We ran r2SCAN meta-GGA on Li2EuGe (Fm-3m) and found that its density is 5.24 g/cm³, its energy above competing phases is 17 meV/atom, its cohesive energy is 2.76 eV/atom and its states at Fermi level is 0.19 per eV per atom.

When KRhSe2 (No. 166) is calculated with GGA-PBE, the density is 5.32 g/cm³ and the cohesive energy is 3.68 eV/atom.

We ran r2SCAN+U+rVV10 on KMnF4 (P-1) and found that its density is 3.52 g/cm³.

When CeNi4Si (No. 65) is calculated with r2SCAN meta-GGA, the density is 8.25 g/cm³, the energy above competing phases is -25 meV/atom, the cohesive energy is 5.10 eV/atom and the states at Fermi level is 0.79 per eV per atom.

When ErSCl (No. 59) is calculated with GGA-PBE, the density is 4.28 g/cm³ and the energy above competing phases is -11 meV/atom.

We ran r2SCAN meta-GGA on CsCu2I3 (No. 63) and found that its density is 4.96 g/cm³, its energy above competing phases is 7 meV/atom and its cohesive energy is 2.78 eV/atom. In experiments on it, the density is 5.01 g/cm³ (single crystal).

We ran GGA-PBE on La3Al2I2 (No. 12) and found that its density is 5.21 g/cm³, its energy above competing phases is 8 meV/atom, its cohesive energy is 4.04 eV/atom and its states at Fermi level is 0.73 per eV per atom.

When K2Mn3I8 (No. 166) is calculated with r2SCAN+U+rVV10, the density is 4.13 g/cm³ and the energy above competing phases is 38 meV/atom.

We ran r2SCAN meta-GGA on PbPdF8 (No. 2) and found that its density is 5.75 g/cm³, its energy above competing phases is 15 meV/atom and its cohesive energy is 3.09 eV/atom.

When CrGeF7 (No. 74) is calculated with r2SCAN+U+rVV10, the density is 3.76 g/cm³ and the energy above competing phases is 0 meV/atom.

We ran r2SCAN+rVV10 on Ra2PbSn2S5 (No. 7) and found that its density is 5.63 g/cm³, its energy above competing phases is 55 meV/atom and its cohesive energy is 4.13 eV/atom.

We ran GGA-PBE on Ti3Mn4Os2Si3 (Imm2) and found that its density is 9.01 g/cm³, its energy above competing phases is 64 meV/atom, its cohesive energy is 5.69 eV/atom and its states at Fermi level is 0.63 per eV per atom.

We ran r2SCAN+D4 on PF3 (No. 62) and found that its density is 2.13 g/cm³.

We ran GGA-PBE on Si3H2 (No. 53) and found that its density is 1.53 g/cm³, its energy above competing phases is 16 meV/atom and its cohesive energy is 3.63 eV/atom.

When ThNiSb (No. 189) is calculated with r2SCAN meta-GGA, the density is 10.07 g/cm³, the cohesive energy is 5.05 eV/atom and the states at Fermi level is 0.928 per eV per atom.

We ran r2SCAN meta-GGA on BeB3P3O13 (No. 1) and found that its density is 2.63 g/cm³, its energy above competing phases is 83 meV/atom and its cohesive energy is 5.92 eV/atom.

We ran r2SCAN meta-GGA on CuAc2O4 (I4/mmm) and found that its density is 8.75 g/cm³, its energy above competing phases is 17 meV/atom and its cohesive energy is 5.98 eV/atom.

We ran r2SCAN meta-GGA on Th(AsO4)Cl (No. 129) and found that its density is 4.63 g/cm³, its energy above competing phases is 74 meV/atom and its cohesive energy is 5.53 eV/atom.

When K2SnBi2 (No. 72) is calculated with r2SCAN+rVV10, the density is 4.94 g/cm³ and the cohesive energy is 2.44 eV/atom.

When Rb2MoBr6 (P4/mnc) is calculated with r2SCAN+U+rVV10, the density is 4.32 g/cm³ and the energy above competing phases is 1 meV/atom.

When LaOsI (No. 164) is calculated with vdW-DF-cx, the density is 8.06 g/cm³, the energy above competing phases is 69 meV/atom and the states at Fermi level is 0.50 per eV per atom.

We ran r2SCAN+rVV10 on NiRuTaTe2 (No. 62) and found that its density is 9.81 g/cm³, its energy above competing phases is 66 meV/atom, its cohesive energy is 5.33 eV/atom and its states at Fermi level is 0.52 per eV per atom.

When AgCdMo2F16 (No. 2) is calculated with r2SCAN+U, the density is 3.74 g/cm³.

When CsAuCl2 (No. 205) is calculated with r2SCAN meta-GGA, the density is 4.29 g/cm³, the energy above competing phases is 37 meV/atom and the cohesive energy is 3.00 eV/atom.